Calculated properties

a-InGaZnO4 model prepared by cooling at 270 K/ps, Zn atom (bonded to 4 O; 3.12 Å from the defect) at an O vacancy (charge +2; the missing O was bonded to 1 In, 1 Ga and 1 Zn; nearest metals Ga at 1.7 Å, Zn at 2.4 Å, In at 2.9 Å, Zn at 3.1 Å and In at 3.6 Å) by HSE06 on r²SCAN geometries (remark: such values missed their lab check; a learned potential made the glass; the structure isn't a minimum in HSE06) -> quadrupole coupling C_Q of ⁶⁷Zn 20.9 MHz